DFT results

- scandium monogermanide (space group No. 63), (010) facet, 10.1 Å slab: DFT-PBE E_surf 1.00 J m⁻²